First-principles data

a vacuum-separated ZrO2 (001) slab containing 6 cation planes and constructed from the non-centrosymmetric orthorhombic structure (space group Pca2_1) (polar axis c, at -1.5% biaxial strain, with 1 × (OH⁻ added on the positive face and H⁺ added on the negative face) per 26 Å² cell) was studied in HSE06 on r2SCAN+rVV10 geometries (remark: not checked against measurements; sensitive to the arrangement of H; the k-mesh can miss a band edge), where its ionization energy (IE) of the surface toward which the polarization points equals 6.97 eV, its ionization potential (IP) of the negative polar face equals 7.39 eV, its EA of the positively polarized surface equals 2.43 eV, its depth of the conduction band minimum below the vacuum level of the negative polar face equals 2.85 eV and its computed E_gap (counting any surface states) equals 4.55 eV.